Al1 Se2 Sn1 in I4/mcm, tetragonal by r2SCAN+rVV10 -> interband ε2 (0.5 eV) 17, interband ε2 (0.75 eV) 5.7, interband ε2 (1 eV) 3.7, interband ε2 (1.25 eV) 4.4, interband ε2 (1.5 eV) 1.9, interband ε2 (2 eV) 2.0